Computed values

Crystal; Symmetry; Method; Remark; Highest Γ-point phonon frequency [cm⁻¹]
TlPbYCl6; P-31c; r2SCAN+rVV10; "has imaginary modes; without LO-TO splitting"; 275
Na2Hf(OH)6; R-3; r2SCAN+rVV10; "has imaginary modes; without LO-TO splitting"; 3776